Computed values

Q: What does LDA give for the (110) surface of Zr6C3O2 (C2/m) (9.4 Å film)?
A: The work function φ is 2.69 eV.

Task: estimate the HSE result for the (11-20) surface plane of trigonal Ni2YMgSi2 (P-3m1) (4.0 Å thick layer).
Answer: work function φ 3.85 eV

Task: estimate the r²SCAN result for a (100) slab of chromium diphosphide (ca. 7 Å thick, outermost chromium exchanged for tungsten).
Answer: work function φ 4.61 eV

Q: What does r²SCAN give for the (010) surface plane of orthorhombic CuAu2 (Pnma) (6.0 Å thick layer)?
A: The work function φ is 4.99 eV.

Task: estimate the HISS+SOC result for the (10-10) surface plane of hexagonal Sn2Al3PtCa3 (P-62m) (6.3 Å thick layer).
Answer: work function φ 3.65 eV

Task: estimate the HSE result for the (010) surface plane of orthorhombic GaAgSr2 (Amm2) (6.8 Å thick layer).
Answer: work function φ 3.00 eV

Q: What does GGA-PBEsol give for the (110) surface plane of tetragonal Ga3NiRh2 (P4/mmm) (8.5 Å thick layer)?
A: The work function φ is 4.85 eV.

Task: estimate the r²SCAN result for the (100) surface of Rb2CrCl4 (I4/mmm) (9.9 Å film).
Answer: work function φ 3.22 eV